Compound  Space group  Functional  Result
HfGa5La3O14  P321, #150  r²SCAN  Fröhlich coupling constant α for electrons 2.97; conduction-band polaron binding energy 131 meV; polaron-renormalized electron effective mass 0.82 m0; mean energy of the longitudinal polar phonons 42 meV
PbSe2O6  P21/c, #14  r²SCAN + SOC  intrinsic carrier concentration ni at T = 900 K 2e+15 cm⁻³
Al2ZnSe4  I-4, #82  r²SCAN  highest polar longitudinal optical phonon frequency 399 cm⁻¹
HfP2S6  Fdd2, #43  r²SCAN and r²SCAN+rVV10  ion-clamped dielectric constant 4.79; ionic dielectric constant ε_ion 2.79; RI 2.19; birefringence 0.382; below-gap reflectance 0.139; αel 31.3 Å³ per formula unit